{"formula": "Al2B4SbAs5", "sg": "Cm", "xc": "r2SCAN meta-GGA", "mean distance between the antimony site and the 2 closest atoms [angstrom]": 2.275}